First-principles data

ScAlN2 (R-3m), +2% biaxial strain in the (11-20) plane
functional: vdW-DF-cx
lowest optical phonon at the zone centre (negative if imaginary): 195.0 cm⁻¹

InGaAsSb (Pmm2, orthorhombic)
functional: PET-OMat-S (machine-learned potential)
lowest optical phonon at the zone centre (negative if imaginary): 49.40 cm⁻¹